First-principles data

* BaSrGeO4 in P2_1/m: DFT (r2SCAN) per-atom electron population of the occupied Ba(5p) states 5.9, centroid of the occupied Ba 5p PDOS (E_VBM = 0) -10.46 eV, per-atom electron population of the occupied Ge(4s) states 0.5, centroid of the occupied Ge 4s PDOS (E_VBM = 0) -5.81 eV, per-atom electron population of the occupied Ge(4p) states 1.0, centroid of the occupied Ge 4p PDOS (E_VBM = 0) -3.04 eV
* Rb2Ce(BO3)2 in R-3m: DFT (r2SCAN) per-atom electron population of the occupied B(2p) states 1.0, centroid of the occupied B 2p PDOS (E_VBM = 0) -4.11 eV, per-atom electron population of the occupied O(2p) states 4.9, centroid of the occupied O 2p PDOS (E_VBM = 0) -2.54 eV
* Cs2Pb2Ti2O7 in P-3m1: DFT (r2SCAN) per-atom electron population of the occupied Ti(3d) states 2.1, centroid of the occupied Ti 3d PDOS (E_VBM = 0) -2.29 eV, per-atom electron population of the occupied O(2p) states 5.0, centroid of the occupied O 2p PDOS (E_VBM = 0) -1.63 eV
* Nd2Cu2Cd in P4/mbm: DFT (r2SCAN) per-atom electron population of the occupied Nd(5d) states 2.6, normalized first moment of the occupied Nd 5d projected density of states about E_F -1.93 eV, per-atom electron population of the occupied Cu(3d) states 9.7, normalized first moment of the occupied Cu 3d projected density of states about E_F -3.34 eV, per-atom electron population of the occupied Cd(4d) states 9.9, normalized first moment of the occupied Cd 4d projected density of states about E_F -8.83 eV